Simulation summary

Task: estimate the r2SCAN result for the (11-20) surface of Cs3Cu3Sb2O8 in R-3m.
Answer: surface formation energy 0.34 J/m²

Q: What does r2SCAN give for the (112) surface plane of Cd2GeN4Sn in I-4, #82 (remark: may be polar)?
A: The surface formation energy is 1.96 J/m².

Q: What does r2SCAN+rVV10 give for the (111) surface plane of ferrotapiolite (ferrous tantalate)?
A: The surface formation energy is 1.48 J/m².

Task: estimate the r2SCAN+rVV10 result for the (40-1) surface plane of YAuTe2 (yttrium gold telluride) in Cm, #8 (remark: may be polar).
Answer: surface formation energy 0.57 J/m²